| Crystal | Symmetry | Case | Theory | Remark | Result |
|---|---|---|---|---|---|
| α-quartz SiO2 | P3221 | Mg on Si's site next to interstitial Na, in its lowest form at each charge | HSEsol | the supercell may bias an open shell's anisotropy; depends on the cell's size; not checked against measurements | slope of the formation energy with tensile biaxial strain in the (001) plane (charge 0) -161 meV/%; slope of the formation energy with tensile strain under uniaxial stress along [100] (charge 0, minimum over orientations) -125 meV/%; slope of the formation energy with tensile strain under uniaxial stress along [100] (charge 0, maximum over orientations) -31 meV/% |
| fluorinated monoclinic HfO₂(001) surface with 7.6 bridging F atoms per nm² | - | C atom (in C5HF6O2; bonded to 3 F and C; C-F 1.33 to 1.34 Å, C-C 1.54 Å) of reacted hexafluoroacetylacetone (enol) (split into C5HF6O2 (on Hf) and H (on O)), coverage 0.95 × 10¹⁴ cm⁻² | PBEsol ΔSCF on r²SCAN+rVV10 geometries | its lab check passed, but had no case like this; one of several forms of this termination; the surface is metastable, as it has a lower form; other products may be lower | core-level C 1s binding energy (from the vacuum level of the adsorbate-free surface, calibrated to one measured line) 297.77 eV |
| hydroxylated (1̄11) surface of monoclinic ZrO₂ with 4.5 bridging OH groups per nm² | - | C atom (in C4H13HfN2O; bonded to 3 H and N; one of 4 alike) of the adsorbed product of the step O-Hf(NMe2)3* + H2O → O-Hf(NMe2)2(OH)* + HNMe2 (earlier: Hf(NMe2)4 binds at O-H and loses NMe2 as HNMe2), coverage 0.75 × 10¹⁴ cm⁻² | HSE06 ΔSCF on r²SCAN+rVV10 geometries | its lab check passed, but had no case like this; the product may have lower forms | core-level C 1s binding energy (from the vacuum level of the adsorbate-free surface, calibrated to one measured line) 290.10 eV |
| lone Zr ad-atom on Ag(100) | - | - | r²SCAN+rVV10 | this method missed its lab check on metal adatoms | adsorption energy from the free atom (negative if bound) -3.310 eV |
| surface step NH₃* + F* → NH₂* + HF* on the (100) face of rhodium | - | - | harmonic transition-state theory on r²SCAN+rVV10//rev-vdW-DF2 | the same calculation in rev-vdW-DF2 missed its lab check on barriers; a lower minimum lies just before the saddle | log10 of the forward rate constant in s⁻¹ (200 °C, per site at unit coverages) 5.8; log10 of the forward rate constant in s⁻¹ (300 °C, per site at unit coverages) 6.8; log10 of the forward rate constant in s⁻¹ (400 °C, per site at unit coverages) 7.5 |
| OH⁻ attack on a Sn(OH)-OSnOH cluster representing SnO with Sn–O bond rupture in aqueous medium | - | explicit solvation by 3 extra waters, 1 molar etchant, hydrolytic mechanism | LC-ωPBE-D3(BJ)/SMD//B3LYP-D4 | this method missed its lab check; rough, as its top isn't a saddle; the metal has fewer neighbors than in many solids, so may react far more easily than its film; the metal may hold too few waters; ωB97M-V's barriers on metals are below measured ones; forms with a further bridge, which can be much lower, were left out | Gibbs energy barrier at 25 °C (largest rise from the reactants or any minimum reached first) 29.2 kJ/mol; log10 of the Eyring rate per bond in s⁻¹ (25 °C, 1 mol/L of etchant) 7.7 |
| Al(iPr-amd)(CH₃)* → Al(CH₃)* + iPr-amd* over Al-terminated Ni₂Al₃(101̄1) | - | iPr-amd: N,N'-diisopropylacetamidinate | r²SCAN+rVV10//rev-vdW-DF2 | this method puts whole depositions too far uphill | reaction energy (each species adsorbed separately) -0.08 eV |
| amorphous In-Ga-Zn-O (In:Ga:Zn = 2:1:3) | - | H atom (of a hydroxyl; nearest O at 0.964 and 2.39 Å; its O has In at 2.16 Å (which has 6 O), In at 2.22 Å (5 O), Zn at 2.28 Å (5 O)) at interstitial H (charge +1; as a hydroxyl; nearest metals In at 2.7 Å, In at 2.8 Å, Zn at 2.8 Å, Zn at 2.8 Å and Ga at 3.1 Å) | r2SCAN meta-GGA | such values missed their lab check, which had only other elements; a learned potential made the glass; includes a lasting rearrangement of the glass | quadrupole coupling C_Q of ²H 0.308 MHz; field-gradient asymmetry η 0.03 |